Calculated properties

## (11$\bar{2}$0)-oriented AsHgP surface (R3m), 8.7 Å thick film
DFT (PBEsol) results
calculated smallest direct gap: 0.321 eV

## TiS2I2, Sb substituting for S (site 1 of 2) in a sheet, 1 in 12
r2SCAN+D3(BJ) results
remark: doubtful
EA: 5.0 eV

## infinite-layer CaCuO$_{2}$, scandium on the copper site (ScCu), substitution level 1/8
hybrid DFT (HSE06) results
remark: doubtful: it includes the strain energy of another functional's geometry
substitutional energy: -5.5 eV

## (100)-oriented HfPV$_{2}$ surface (Cmcm), 8.3 Å thick film
DFT (PBEsol) results
E$_{surf}$: 2.9 J/m2

## zinc-blende indium antimonide (F$\bar{4}$3m)
TM results
calculated E$_{gap}$ (HOMO-LUMO): 0.000 eV

## ordered Ta$_{0.5}$Nb$_{0.5}$NiAl$_{2}$ (Cm)
DFT (PBEsol) results
formation energy from the elements: -0.2 eV per atom

## (110)-oriented GaPdY$_{2}$ surface (P4/mmm), 12.4 Å thick film
WC results
remark: doubtful
DOS near E$_{F}$ (about ±0.2 eV): 0.690 states/eV per atom

## La2AuCu (Pmn21), (110) surface, 7.9 Å film
hybrid DFT (HSE06) results
calculated E$_{g}$: 0.0 eV

## (010)-oriented AsCoNi surface (Pnma), 7.0 Å thick film
DFT (PBEsol) results
E$_{surf}$: 1.9 J/m2

## Sc2MnRh3 (Cmmm), (100) surface, 6.5 Å film
r2SCAN+rVV10 results
DOS near E$_{F}$ (about ±0.2 eV): 0.497 states/eV per atom
DOS spin polarization near E$_{F}$: -10.50 %
largest local magnetic moment (spin contribution): 4.362 μB

## Mo3Cu4Al4 (Cm), neutral Al vacancy (site 1 of 4), 33-atom cell, from the pure elements
SG4 results
remark: doubtful: it includes the strain energy of another functional's geometry
E$_{f}$: 2.7 eV

## Ni3Ge2 (R-3m)
hybrid DFT (HSE06) results
calculated E$_{g}$: 0.0 eV